DFT results

* SiC (space group F-43m), C vacancy at the C core of the 30° Shockley partial, Burgers vector 1/6⟨112⟩, line along ⟨110⟩, glide plane (111), core structure: glide set, with its core atoms paired along the line, one defect per 12.3 Å of line: dielectric-dependent r²SCAN hybrid on r²SCAN geometries (remark: the same calculation in r2SCAN missed its lab check in Si) dislocation binding energy with the Fermi level at the middle of the band gap, positive if attractive, defect charge +2 in the bulk and +1 at the dislocation core 2.72 eV
* cubic Si (space group Fd3̄m), N_Si at a 60-degree perfect dislocation, Burgers vector 1/2⟨110⟩, line along ⟨110⟩, glide plane (111), core structure: glide set, with a 5/7 ring and its core atoms paired along the line, one defect per 15.4 Å of line: r²SCAN (remark: this method missed its lab check; the clean dislocation would itself be charged) dislocation binding energy of the defect with charge 0, positive if attractive 2.14 eV